{"compound": "AgAuSn8", "space_group": "C222", "system": "+1% biaxial strain in the (100) plane", "method": "HSE", "theoretical bandgap energy [eV]": 0.00}